DFT results

Mn substituting for Hf in free-standing monolayer 1T-HfSe₂; r2SCAN+rVV10 (remark: such values missed their lab check); transition level ε(−/0) measured from the VBM: 0.51 eV; transition level ε(−/0) measured down from the CBM: 0.45 eV; absolute (0/-1) transition level (vacuum level = 0): -5.39 eV; transition level ε(2−/−) measured from the VBM: 1.03 eV; transition level ε(2−/−) measured down from the CBM: -0.08 eV; absolute (-1/-2) transition level (vacuum level = 0): -4.87 eV